GGA-PBE predicts that SnGeSi₆O₁₆ (C2) (remark: doubtful: it includes the strain energy of another functional's geometry) has an E_f of -2.34 eV/atom.

rev-vdW-DF2 gives Sn₂Ge₂SeS₂Te (Pm) an E_f of -0.33 eV/atom.

AM05 predicts that InGaAsSb (P3m1) (remark: doubtful: it includes the strain energy of another functional's geometry) has an E_f of -0.11 eV/atom.

PBEsol+D3(BJ) predicts that Mg3Bi (Pm-3m) (remark: doubtful: it includes the strain energy of another functional's geometry) has an E_f of -0.15 eV/atom.

r²SCAN gives NaLiI₆O₁₆ (P4̄) an E_f of -0.59 eV/atom.

PET-MAD-S 1.6 (machine-learned potential) gives SnSi₂CGe₂ (Imm2) an E_f of 0.18 eV/atom.

GGA-PBE gives Rb₂TeCl₆ (rubidium hexachlorotellurate) (Fm3̄m) (remark: doubtful: it includes the strain energy of another functional's geometry) an E_f of -1.26 eV/atom. Experimentally, it has a formation enthalpy of -1237 kJ/mol, or -1.425 eV/atom (single crystal, 298 K).

MACE-MPA-0 (machine-learned potential) predicts that ZrTiTe₄ (P2/m) (remark: doubtful: it includes the strain energy of another functional's geometry) has an E_f of -0.78 eV/atom.

GGA-PBEsol predicts that ScTaO₄ (scandium tantalate) (Pc) has an E_f of -3.28 eV/atom.

rSCAN gives a sheet of GeBi2Te4 (R3m) (1 layer) (remark: doubtful: it includes the strain energy of another functional's geometry) an E_f of -0.16 eV/atom.

SevenNet-l3i5 (machine-learned potential) predicts that TaV₃P₄ (Cm) has an E_f of -0.83 eV/atom.

SevenNet-0 (machine-learned potential) predicts that BiScO3 (R3c) has an E_f of -2.42 eV/atom.

r²SCAN gives L10 NiCu (P4/mmm) an E_f of 0.08 eV/atom.

PBE+D3(BJ) gives an ultrathin sheet of HfZr₂TaS₈ (P2) (1 layer thick) an E_f of -1.43 eV/atom.

LDA gives YScO₃ (yttrium scandate) (R3̄) (remark: doubtful: it includes the strain energy of another functional's geometry) an E_f of -3.90 eV/atom.

r²SCAN predicts that Nb₂VC₃ (Immm) (remark: doubtful: it includes the strain energy of another functional's geometry) has an E_f of -0.60 eV/atom.

r²SCAN gives LaPt₅ (P6/mmm) an E_f of -0.84 eV/atom.

GGA-PBEsol gives an ultrathin sheet of Hf₂Sn₂Se₅S₃ an E_f of -0.84 eV/atom.

WC gives Zr₃CN₂ (Immm) (remark: doubtful: it includes the strain energy of another functional's geometry) an E_f of -1.65 eV/atom.

GGA-PBE predicts that Ba2ZrTiO6 (P4/mmm) (remark: doubtful: it includes the strain energy of another functional's geometry) has an E_f of -3.15 eV/atom.

SevenNet-l3i5 (machine-learned potential) predicts that Ba₂CaPbO (P4/mmm) has an E_f of -1.39 eV/atom.

rSCAN gives Ca₂HfRuO₆ (I4/m) (remark: doubtful: it includes the strain energy of another functional's geometry) an E_f of -2.87 eV/atom.

revPBE predicts that zinc-blende FeN (F-43m) (remark: doubtful) has an E_f of -0.11 eV/atom.

PET-OMAD-S (machine-learned potential) gives TiIrSi2 (Pmc21) an E_f of -0.57 eV/atom.